tetragonal CaYNi4P4 in P4/mmm, #123 | r2SCAN | average QTAIM charge of Ca 1.37 e | average QTAIM charge of Y 1.72 e | average QTAIM charge of Ni -0.02 e | average QTAIM charge of P -0.76 e
monoclinic Ca4IrAg in C2/c, #15 | r2SCAN | interband part of Im ε(ω) at a photon energy of 0.5 eV 60 | interband part of Im ε(ω) at a photon energy of 0.75 eV 45 | interband part of Im ε(ω) at a photon energy of 1 eV 31 | interband part of Im ε(ω) at a photon energy of 1.25 eV 24 | interband part of Im ε(ω) at a photon energy of 1.5 eV 17 | interband part of Im ε(ω) at a photon energy of 2 eV 9.8
monoclinic Sr3In3Al in C2/m, #12 | r2SCAN | shortest In–Al bond length 2.83 Å | NN In–In separation 2.99 Å | shortest Sr–In bond length 3.39 Å
monoclinic CaNiF4 in C2/c, #15 | r²SCAN+U | rate of change of the band gap with pressure 0.6 meV/GPa | theoretical hydrostatic deformation potential of the gap (dE_g/dlnV) -0.05 eV | theoretical dE_g^dir/d ln V 0.14 eV | d ln M/d ln V 0.00 | B 84.7 GPa
orthorhombic Er2HfS5 in Pnma, #62 | r2SCAN | avg. Bader vol. (Er) 14.5 Å3 | avg. Bader vol. (Hf) 12.1 Å3 | avg. Bader vol. (S) 23.5 Å3
rhombohedral MnCr2GeS6 in R3, #146 | r2SCAN | elastic modulus c11 160 GPa | elastic modulus c12 58.6 GPa | elastic modulus c13 59.7 GPa | elastic modulus c33 150 GPa | elastic modulus c44 57.2 GPa | elastic modulus c14 -9.0 GPa
rhombohedral VRh4Zn3 in R-3m, #166 | r2SCAN | abs. cross section per particle volume (small sphere in water, 400–700 nm) 8.6 μm²/μm³ | abs. cross section per particle volume (small sphere in water, 700–1350 nm) 3.4 μm²/μm³
Sc2Pt2In in P4/mbm | r2SCAN (remark: metallic, and in good metals electrons carry most of the heat) | B/G 2.86 | longitudinal sound velocity vL 4.22 km/s | shear sound velocity 2.06 km/s | average sound velocity 2.31 km/s | characteristic Debye temperature Θ 258 K | κL,min 0.65 W/(m K)